crystal	space group	case	theory	remark	result	experiment
N6WZr3	#36	-	PET-OMat-S (machine-learned potential)	-	E_f -1.27 eV atom⁻¹	-
BaAgGa3	I4mm	(100) surface, 9.0 Å film	r2SCAN	-	work function φ 3.38 eV	-
MgCuSb	Cmc21	Bi substituting for Sb, 1 in 8	HSE06	-	ΔE_sub 0.56 eV	-
MgPd14Ti	#123	neutral antisite Mg on the Pd sublattice (site 4 of 5), 32-atom simulation cell, with respect to the elemental phases	SCAN+rVV10	doubtful: it includes the strain energy of another functional's geometry	defect formation energy -1.15 eV	-
Cu2NiTi	#129	(101) surface, thickness t = 8.8 Å	r2SCAN	-	work function φ 4.59 eV	-
O11Sn4Sr4	#6	Sn-site Si (5-fold site), 1 out of 8	LDA	-	calculated largest energy gap near the Fermi level 1.032 eV; calculated HOMO-LUMO gap 1.032 eV	-
Ba3Ga2	#127	neutral vacant Ga site, supercell size: 40 atoms	SOGGA	-	near-Fermi-level density of states (DOS, window half-width ≈ 0.4 eV) 1.235 states/eV per atom	-
F6FeV	#148	Fe-site Mn, 1 out of 4	PBEsol	doubtful: the moment doesn't fit the electron count, so bands are partly filled on this k-mesh	near-Fermi-level density of states (DOS, window half-width ≈ 0.4 eV) 0.565 states/eV per atom; spin polarization near the Fermi level -82.33 %; net spin magnetic moment per cell 12.89 μ_B; maximum spin magnetic moment on a single atom 4.170 μ_B	-
GaHf4Si	#97	-	r2SCAN	-	mean atomic volume 19.1 Å³ per atom	-
Al2NbNi	#119	(100) surface, thickness t = 3.8 Å	HSE06	-	near-Fermi-level density of states (DOS, window half-width ≈ 0.2 eV) 0.262 states/eV per atom	-
Ru3V	#194	(10-10) surface, thickness t = 4.7 Å	HISS	-	work function φ 4.53 eV	-
InNTi2 MAX phase	-	-	r2SCAN	-	lattice constant a 3.070 angstrom; c lattice constant 14.01 angstrom	a = 3.07, c = 13.97 Å (hexagonal)
Al2La3Sn2Tl2	#8	-	r2SCAN	-	average distance from Tl to its 6 nearest neighbors 3.033 angstrom; average distance from Al to its 6 nearest neighbors 3.001 angstrom	-
Ca3GaO	#221	-	r2SCAN	-	lattice constant a 4.770 angstrom	-
LuZn2	#74	-	PET-OMAD-S (machine-learned potential)	-	E_f -0.36 eV atom⁻¹	-
Co4IrNiRh2	#139	-	BEEF-vdW	doubtful: it includes the strain energy of another functional's geometry	energy relative to the composition-weighted average of IrRh2Ni5 and IrRh2Co5 in their I4/mmm forms -2.837 meV per atom	-
AlNb2Ru4Ti	#166	neutral antisite Ru on the Al sublattice, supercell size: 32 atoms	PBEsol	-	near-Fermi-level density of states (DOS, window half-width ≈ 0.4 eV) 0.498 states/eV per atom	-
FeN6Ti5	#12	(010) surface, thickness t = 13.4 Å	HSE12s	not the ground state; doubtful: this k-mesh is coarse for a metal	work function φ 3.34 eV	-
ZrHf2Se	Cmcm	-	PET-OMat-S (machine-learned potential)	-	K_0 116 GPa	-
Ga2GeO5	#15	-	MACE-MPA-0 (machine-learned potential)	-	mean atomic volume 11.4 Å³ per atom	-
B2CS3Zr6	#12	(100) surface, thickness t = 15.0 Å	HSE06	-	calculated band gap 0.00 eV	-
CoNi4Al3	Cmmm	-	PBEsol	-	mean atomic volume 11.3 Å³ per atom	-
Ag2SeO4	Fddd	Zn substituting for Ag, 1 in 8	r²SCAN+D3(BJ)+SOC	-	ΔE_sub -0.99 eV	-
BSTe	#2	-	r²SCAN+D3(BJ)	-	mean atomic volume 26.0 Å³ per atom	-